First-principles data

trigonal Zn6S5Se (P3m1), Al-on-Zn substitution (site 4 of 6), 1 out of 18 / MACE-MPA-0+D3(BJ) (machine-learned potential) / energy of substitution: -0.30 eV
rhombohedral Co-Ni-Cu compound CoNiCu4 (R-3m), Pd-on-Ni substitution, 1 out of 4 / GGA-PBEsol / energy of substitution: -0.28 eV
TiTaC2 (R-3m), W substituting for Ta, 1 in 8 / GGA-PBEsol / energy of substitution: 1.53 eV
NaSnP (P63mc), Bi substituting for Sn, 1 in 8 / MACE-MPA-0 (machine-learned potential) / energy of substitution: 0.73 eV
trigonal Ti4Al2CN (P-3m1), Si-on-Al substitution, 1 out of 8 / optB88-vdW (remark: doubtful: it includes the strain energy of another functional's geometry) / energy of substitution: -0.19 eV
monoclinic ordered Sn0.5Si0.5O2 (P2_1), P-on-O substitution (site 1 of 4), 1 out of 16 / r²SCAN (remark: doubtful: it includes the strain energy of another functional's geometry) / energy of substitution: 4.97 eV
rhombohedral LaAlO3, Zr-on-La substitution, 1 out of 8 / GGA-PBEsol / energy of substitution: 3.29 eV
B4N3P (Cm), Si substituting for B (next to 2 N), 1 in 16 / GGA-PBE / energy of substitution: 4.73 eV
t-ZrO2, Y-on-Zr substitution, 1 out of 8 / GGA-PBEsol / energy of substitution: 2.20 eV
trigonal Pt4S2Se3Te3 (P3m1), As-on-Te substitution (site 2 of 3), 1 out of 9 / PET-OMat-S (machine-learned potential) (remark: doubtful: it includes the strain energy of another functional's geometry) / energy of substitution: -0.07 eV
trigonal WSTe (P3m1), As-on-Te substitution (site 1 of 4), 1 out of 12 / r2SCAN+D3(BJ) / energy of substitution: 0.36 eV
trigonal WMoSe3Te (P3m1), Ta-on-W substitution, 1 out of 4 / optB88-vdW (remark: doubtful: it includes the strain energy of another functional's geometry) / energy of substitution: -0.74 eV